crystal  space group  theory  result
Ni2O8Se3  C2/c  r2SCAN+U  bulk modulus B0 49 GPa
Si2Sn2Y3  C2/m  r²SCAN  volume 24 Å³ per atom
K3NbTe2S2  Fmm2  r2SCAN+rVV10  electron density-of-states effective mass 1.3 mₑ; effective density of states at the conduction band edge at room temperature 3.8e+19 cm⁻³; energy distance from the lowest conduction band to the next 0.15 eV; mh 0.88 mₑ; valence band DOS mass 1.2 mₑ; Nv at room temperature 3.5e+19 cm⁻³
PuSe4Tl5  C2/m  r2SCAN+rVV10  effective mass of electrons 0.33 mₑ